First-principles data

At the r²SCAN level, zinc-doped SiGe (F-43m) with a dopant concentration of 3.7×10²⁰ atoms/cm³ (1.56% of the germanium replaced) (ordered alloy, periodic array of neutral dopants, at the undoped r2SCAN lattice, no spin-orbit coupling) (remark: not checked against measurements; the mass is rough, as the band is strongly mixed) shows a band velocity relative to the undoped band's (corrected for the array's band folding, at the Fermi surface) of 0.90.
At the PBEsol on r2SCAN+rVV10 geometries level, rutile TiO2 with 1 Ga for Ti and 1 V for Ti in 16 formula units (lowest arrangement found, stress-free, space group Cm, the ideal rutile cell's axes a ≤ b) (remark: not checked against measurements) shows a mean Born effective charge of Ti along a of 5.99 e, a mean Born effective charge of Ti along b of 5.99 e, a mean Born effective charge of Ti along c of 7.37 e, a mean Born effective charge of V along a of 6.99 e, a mean Born effective charge of V along b of 6.99 e and a mean Born effective charge of V along c of 6.41 e.
According to r²SCAN, an O atom (bonded to 3 In and 1 Ga; 3.89 Å from the defect) at an O vacancy (charge 0; the missing O was bonded to 2 In and 1 Ga; nearest metals In at 1.7 Å, Ga at 1.9 Å, In at 2.4 Å, In at 3.4 Å and In at 3.4 Å) in indium gallium oxide (amorphous, 2 In per 1 Ga) (remark: such values missed their lab check; a learned potential made the glass; it may ionize in a larger cell) has a quadrupole coupling C_Q of ¹⁷O of -3.44 MHz and a field-gradient asymmetry η of 0.69.
At the binary-encounter-Bethe (BEB) theory on Hartree-Fock orbitals with an ωB97M-V threshold level, gaseous PMe2(NEtMe) (name: (ethylmethylamino)dimethylphosphine) (remark: this method missed its lab check) shows a peak total electron-impact ionization cross section of 19.8 Å².
According to PBE0-D3(BJ)/SMD//B3LYP-D4, NH3-assisted hydrolysis of the Si–N bond in the silicon nitride cluster model Si(NH2)F2-NHSiH3 in aqueous solution (3 further explicit waters, etchant at 1 mol/L, associative path) (remark: this method missed its lab check; ωB97M-V's Si-N barriers are far below those from measured etch rates) has a Gibbs energy barrier at 25 °C (largest rise from the reactants or any minimum reached first) of 45.5 kJ/mol and a log10 of the Eyring rate per bond in s⁻¹ (25 °C, 1 mol/L of etchant) of 4.8.
At the r²SCAN level, fluorine on the oxygen site adjacent to hafnium on the silicon site in α-quartz silica (P3_221) (net spin 0 μB at charge +1 and 1 μB at charge 0, in a metastable form at charge +1) (remark: it has rearranged away from the named sites; one charge is never the lowest (negative U)) shows a mass-weighted displacement ΔQ between the charge states (+1/0) of 6.53 amu^½ Å and a largest displacement of an atom between the charge states (+1/0) of 0.80 Å.
At the HSE06 ΔSCF on r2SCAN+rVV10 geometries level, a C atom (bonded to 2 H, N and C; C-N 1.46 Å, C-C 1.53 Å; one of 2 alike) of intact adsorbed Zr(NEtMe)4 on adsorbate-free Si(100) with buckled Si-Si dimers in a p(2×2) arrangement (coverage 0.42 per nm²) (remark: not checked against measurements; partly dissociated, with a bond stretched by over 18%) shows a core-level C 1s binding-energy shift (relative to C bonded to 2 H, N and C in gaseous Zr(NEtMe)4) of -0.22 eV.
At the PBEsol on r2SCAN geometries level, P_Ir in a-Ir45Ta55 (mean over sites) (remark: the same calculation in r2SCAN missed its lab check; a learned potential made the glass; only 1 site gave a value; sites were chosen for an easy hop of the host's atom) shows an activation energy of the vacancy hop relative to Ir's own (barrier difference less binding) of -1.46 eV.
At the HSE06 level, magnesium on the aluminum site adjacent to nitrogen on the oxygen site in corundum (aluminum oxide) (charge 0, spin 1, about C1 symmetry, nucleus: Al with 5 O at 1.84 to 1.97 Å and 1 N at 1.91 Å, 1.91 Å from the atom with the most spin) shows a quadrupole coupling eQVzz/h of ²⁷Al of -3.97 MHz, a field-gradient asymmetry η of 0.32, a net spin on the atom (in its Voronoi cell) of -0.003 electrons, a net s spin on the atom (in its PAW sphere) of -0.005 electrons, a net p spin on the atom (in its PAW sphere) of -0.006 electrons and a net d spin on the atom (in its PAW sphere) of 0.002 electrons.
According to r²SCAN, Bi at the Σ5 (001) twist grain boundary in bcc Mo (one solute atom per 0.99 nm²) (remark: only its sign was checked against measurements) has a Rice-Wang change in the work of separation per solute atom (negative if embrittling) (solute left where the cleavage finds it) of -2.40 eV and a change in the work of separation per area (solute left where the cleavage finds it) of -0.39 J/m².
At the r2SCAN+rVV10 level, the reaction Si-C + CH3OH → Si-OCH3 + H-C of one molecule with one Si-C bond in hydrogenated a-SiC containing 42 atom % H (Si40C44H60 supercell) (at one 1.89 Å bond picked for a low product, with the attacked Si bonded to 4 C, and the leaving C to 1 H and 3 Si at angles of 84°, 113° and 116° to the bond, at the transition state) (remark: the glass is a bond-switching model) shows a Bader charge of the attacked Si of 2.71 e, a Bader charge of the leaving C of -1.83 e, a Bader charge of the molecule's O of -1.30 e and a Bader charge of the transferred H of 0.63 e.
According to PBEsol on HSE06 geometries, an O vacancy (charge 0; 3.4 Å into the amorphous SiO2 from the interface; nearest its centre are Si at 1.4 Å, Si at 1.4 Å and O at 2.4 Å) in a stack of SiO2 on Si(110) (remark: atoms' shifts narrowly missed their lab check; one small model of the interface) has an initial-state O 1s binding-energy shift caused by the defect (one atom 3.3 Å from the defect's centre) of 0.11 eV, an initial-state O 1s binding-energy shift caused by the defect (one atom 3.5 Å from the defect's centre) of 0.01 eV, an initial-state O 1s binding-energy shift caused by the defect (one atom 3.6 Å from the defect's centre) of -0.04 eV, an initial-state Si 2p binding-energy shift caused by the defect (one atom 3.7 Å from the defect's centre) of -0.03 eV, an initial-state O 1s binding-energy shift caused by the defect (one atom 3.8 Å from the defect's centre) of -0.05 eV and an initial-state Si 2p binding-energy shift caused by the defect (one atom 3.8 Å from the defect's centre) of 0.08 eV.